Simulation summary

At the r2SCAN level, TaAl2B4 [R-3m, rhombohedral] shows a magnetic moment of 0.00 Bohr magnetons per atom. At the r2SCAN level, Li4TaNb3O12 [R3, rhombohedral] shows a magnetic moment of 0.00 Bohr magnetons per atom. According to r2SCAN, Mg47Zn6SnN36 [Cm, monoclinic] has a magnetic moment of 0.00 Bohr magnetons per atom. At the r²SCAN+rVV10 level, K4IrCuSn9 [Fmm2, orthorhombic] shows a magnetic moment of 0.00 Bohr magnetons per atom. At the r2SCAN level, La3Si2 [P4/mbm] (remark: the magnetic order is undecided) shows a magnetic moment of 0.15 Bohr magnetons per atom. At the r2SCAN level, Pb2ZrO6 [Pbcn, orthorhombic] shows a magnetic moment of 0.00 Bohr magnetons per atom. At the r2SCAN level, ScNbRu2 [F-43m, cubic] shows a magnetic moment of 0.25 Bohr magnetons per atom. According to r²SCAN+rVV10, CsSr7Ni12 [P3m1, trigonal] (remark: the magnetic order is undecided) has a magnetic moment of 0.15 Bohr magnetons per atom. At the r2SCAN level, Li2Ba2SrCaSi2N6 [C2/c, monoclinic] shows a magnetic moment of 0.00 Bohr magnetons per atom. At the r2SCAN level, LaOF [Pnma, orthorhombic] shows a magnetic moment of 0.00 Bohr magnetons per atom. At the r2SCAN level, MoBeSi [Pnma, orthorhombic] shows a magnetic moment of 0.00 Bohr magnetons per atom. According to r²SCAN+rVV10, BeHfTe [P63/mmc, hexagonal] has a magnetic moment of 0.00 Bohr magnetons per atom. According to r2SCAN, LiGaBr4 [I-4, tetragonal] has a magnetic moment of 0.00 Bohr magnetons per atom. According to r2SCAN, Ni3Ga2GeSi3 [Cm, monoclinic] has a magnetic moment of 0.00 Bohr magnetons per atom. At the r²SCAN+rVV10 level, Ta4Nb3Te14 [P3, trigonal] shows a magnetic moment of 0.00 Bohr magnetons per atom. According to r²SCAN+rVV10, NdAgCl4 [C2/c, monoclinic] (remark: 4f moments left out) has a magnetic moment of 0.00 Bohr magnetons per atom. At the r2SCAN level, Na4MgAl2GeO8 [Pc, monoclinic] shows a magnetic moment of 0.00 Bohr magnetons per atom. At the r²SCAN+rVV10 level, VO2Br [P21/m, monoclinic] shows a magnetic moment of 0.00 Bohr magnetons per atom. At the r²SCAN+U+rVV10 level, NaCuO2 [C2/m, monoclinic] shows a magnetic moment of 0.00 Bohr magnetons per atom. At the r2SCAN level, CuSc7Zr8N16 [I4/mmm, tetragonal] shows a magnetic moment of 0.00 Bohr magnetons per atom. According to r2SCAN, Sr2TiGeO6 [Fm-3m, cubic] has a magnetic moment of 0.00 Bohr magnetons per atom. At the r2SCAN level, Ga8BiAs7 [F-43m] shows a magnetic moment of 0.00 Bohr magnetons per atom. According to r²SCAN+rVV10, Y2GaS [Cmcm, orthorhombic] has a magnetic moment of 0.00 Bohr magnetons per atom. According to r²SCAN+U, NaCa5Cr4Si5O20(AsO4) [I-4c2, tetragonal] has a magnetic moment of 0.00 Bohr magnetons per atom.